DFT results

DFT-LDA gives hexagonal MoP (molybdenum monophosphide) (space group P-6m2) a density of states within about 0.2 eV of the Fermi level of 0.375 states/eV per atom and a mean Fermi velocity of 6.437 10⁵ m/s.
GGA-PBE predicts that orthorhombic VNbO4 (space group Cmmm) has a density of states within about 0.2 eV of the Fermi level of 0.548 states/eV per atom, a spin polarisation near the Fermi level of 82.65 % and a largest spin moment on one atom of 1.473 μB.
RPBE predicts that tetragonal CdSnS2 (space group P4mm) (at 0.5 GPa) (remark: doubtful) has a density of states within about 0.2 eV of the Fermi level of 0.121 states/eV per atom.
BLYP predicts that trigonal Cd2BiPTe6 (space group P31m) has a density of states within about 0.2 eV of the Fermi level of 0.530 states/eV per atom.
GGA-PBEsol predicts that φ-AgIn2 (+3.6% biaxial strain in the (100) plane) has a density of states within about 0.2 eV of the Fermi level of 0.370 states/eV per atom and a mean in-plane stress, positive in tension of 2.615 GPa.
WC gives rhombohedral Ta4C3 (space group R3m) a density of states within about 0.2 eV of the Fermi level of 0.251 states/eV per atom.
PBE+D3(BJ) predicts that trigonal TaSbI (space group P3m1) has a density of states within about 0.2 eV of the Fermi level of 0.717 states/eV per atom and a mean Fermi velocity of 4.186 10⁵ m/s.
r2SCAN+rVV10 predicts that RuO2 (space group P42/mnm) has a density of states within about 0.2 eV of the Fermi level of 0.506 states/eV per atom.
WC predicts that L12 trinickel silicide (remark: doubtful) has a density of states within about 0.2 eV of the Fermi level of 0.453 states/eV per atom.
DFT-LDA predicts that orthorhombic ZrGa2 (space group Fddd) has a density of states within about 0.2 eV of the Fermi level of 0.760 states/eV per atom.
DFT-LDA gives cubic TlSe (thallium monoselenide) (space group Pm-3m) a density of states within about 0.2 eV of the Fermi level of 0.763 states/eV per atom, a mean Fermi velocity of 5.728 10⁵ m/s and an energy relative to the I4/mcm structure of 146.3 meV/atom.
r²SCAN gives trigonal Be2YNbSi2 (space group P-3m1) (+2% biaxial strain in the (0001) plane) a density of states within about 0.2 eV of the Fermi level of 0.199 states/eV per atom.
RPBE+SOC gives rhombohedral Nb3Mo3PtAl (space group R3) (+2% uniaxial strain along [0001]) a density of states within about 0.2 eV of the Fermi level of 1.226 states/eV per atom.
LDA+SOC predicts that TaMoS4 (space group P-6m2) (on the lattice of TaMoSe4) has a density of states within about 0.2 eV of the Fermi level of 0.406 states/eV per atom.
PBE+SOC predicts that hexagonal Ba6AgIn (space group P-6m2) has a density of states within about 0.2 eV of the Fermi level of 1.437 states/eV per atom.
LDA (VWN) predicts that monoclinic CuInTe2 (copper indium ditelluride) (space group C2/m) has a density of states within about 0.2 eV of the Fermi level of 0.664 states/eV per atom and a mean Fermi velocity of 5.832 10⁵ m/s.